Simulation summary

Crystal  Symmetry  Functional  σ_abs/V for a small spherical nanoparticle in water at λ = 400–700 nm [μm²/μm³]  σ_abs/V for a small spherical nanoparticle in water at λ = 700–1350 nm [μm²/μm³]
CuRh2Zr  Fm-3m, #225  DFT (r2SCAN)  12  4.1
AlNb2Zr  P4/mmm, #123  DFT (r2SCAN)  11  4.1
ThCr2Si2-type Co2PuSi2  -  DFT (r2SCAN)  17  4.0
U4C2N  R-3m, #166  DFT (r2SCAN)  12  6.7
LaPt3Si  I4mm  DFT (r2SCAN)  15  5.4
LaNbIr2Al  I-4m2  DFT (r2SCAN)  13  5.9
Hg2U  P6/mmm, #191  DFT (r2SCAN)  13  3.5
Y8Ge3CTe4  R-3m, #166  r2SCAN+rVV10  13  5.2
Ga2Ni3Tb  P6/mmm, #191  DFT (r2SCAN)  19  4.5
SmAsSe  P4/nmm, #129  DFT (r2SCAN)  24  4.0
AlTm  Pbcm, #57  DFT (r2SCAN)  17  4.6
InNbZr2  P4/mmm, #123  DFT (r2SCAN)  14  4.5